First-principles data

Ta2O5 [Cmmm], -2% axial strain in the [010] direction by GGA-PBE -> E(ε) − E(0) 4.892 meV atom⁻¹, σ (uniaxial, tension positive) -5.415 GPa
ZnSnO3 [C2/m], +1.2% axial strain in the [010] direction by rigid-ion Morse (force field) -> E(ε) − E(0) 1.259 meV atom⁻¹, σ (uniaxial, tension positive) 2.760 GPa
zinc-blende BP, under biaxial strain of -4.5% in the (111) plane by GGA-PBE -> E(ε) − E(0) 72.47 meV atom⁻¹, average in-plane stress (tensile positive) -23.97 GPa
GeSi2 [P-3m1], under biaxial strain of +1.2% in the (0001) plane by MACE-MPA-0 (machine-learned potential) -> E(ε) − E(0) 3.340 meV atom⁻¹, average in-plane stress (tensile positive) 2.046 GPa
ordered In0.5Al0.5N [P3m1], under biaxial strain of +2% in the (0001) plane by PET-OMat-S (machine-learned potential) -> E(ε) − E(0) 9.711 meV atom⁻¹, average in-plane stress (tensile positive) 5.702 GPa
NiFe [C2/m], under biaxial strain of +1.5% in the (001) plane by GGA-PBEsol (remark: doubtful) -> E(ε) − E(0) 4.492 meV atom⁻¹
CrFeO3 [R-3], +2.4% axial strain in the [0001] direction by MACE-MPA-0 (machine-learned potential) -> E(ε) − E(0) 2.853 meV atom⁻¹, σ (uniaxial, tension positive) 3.789 GPa
R-Nb2O5, under biaxial strain of -1% in the (001) plane by GGA-PBE (remark: doubtful) -> E(ε) − E(0) 3.379 meV atom⁻¹